DFT results

According to r²SCAN ΔSCF, an Al atom (bonded to 1 O at 1.90 Å and 5 Ti at 2.76 to 3.14 Å; 2.7 Å from the defect's centre; in the electrode's outer plane) at a Ti vacancy (in the electrode's outer plane) in a stack of Ti3AlC–monoclinic HfO2–Ti3AlC junction with all three layers (001)-oriented (remark: atoms' shifts narrowly missed their lab check; one small model of the interface; atoms move off their sites; the stack's own moments are left out; the frozen core made Al's shifts 12% off in test molecules) has an Al 2p CLS vs. the average BE in the defect-free electrode interior of 0.88 eV.